Computed values

When the Ta2O5 (010) surface in Cmmm, No. 65 (19.5 Å thick film) is calculated with RPBE (remark: doubtful: it includes the strain energy of another functional's geometry), the E_surf is 0.4 J/m^2.